{"formula": "formation of Si(OH)₂(NH₂)(OP(O)(OH)₂) and NH₃ from Si(OH)₂(NH₂)₂ and H₃PO₄ in water", "case": "1 M undissociated species in pure water, implicit solvent only", "xc": "ωB97M-V/SMD//B3LYP-D4", "remark": "checked against only a few measurements", "ΔG_rxn at 25 °C [kJ mol⁻¹]": -52.5, "electronic energy difference ΔEel (products minus reactants) [kJ mol⁻¹]": -70.2}
{"formula": "single oxygen vacancy co-decorated with H and F near the amorphous Al₂O₃/amorphous InGaZnO₄ heterointerface", "case": "distance from interface 1 into the amorphous Al₂O₃: 2.0 Å", "xc": "HSE06", "remark": "one site in one model", "net magnetic moment (spin only) in charge state +2 [μB]": 0.00}